Calculations on the (110) surface of SrCaPCl (space group P4/mmm) (9.1 Å film) with DFT-HSE06 yield an electron affinity of 2.15 eV.